First-principles data

murdochite-type Ni₆MnO₈ [Fm-3m] by r2SCAN+U -> largest atomic moment 2.66 μB, magnetisation 0.24 T, lead of parallel spins over the best other order -93 meV per magnetic atom
YMoO₃ [Pnma] by DFT-r2SCAN -> largest atomic moment 1.50 μB, magnetisation 0.00 T, lead of parallel spins over the best other order -156 meV per magnetic atom
KFeTi₃O₈ [Cm] by r2SCAN+U -> largest atomic moment 3.96 μB, magnetisation 0.00 T, lead of parallel spins over the best other order -2 meV per magnetic atom
Sr₂GdCu₃O₇ [Pmmm] by DFT-r2SCAN -> largest atomic moment 6.88 μB, magnetisation 0.00 T, size of the spin polarisation at Fermi level 0.00 %, lead of parallel spins over the best other order -43 meV per magnetic atom